Simulation summary

PET-OMAD-S (machine-learned potential) run on MgCd₂ZnTeS₃ in #8 finished: bulk elastic modulus = 55 GPa
PBEsol+DMFT run on VZn₇ in #225, neutral zinc vacancy (next to 12 Zn), supercell of 32 atoms finished: long-time d-shell moment in the paramagnet (maximum over sites) = 1.767 Bohr magnetons, largest instantaneous d-shell magnetic moment = 2.624 Bohr magnetons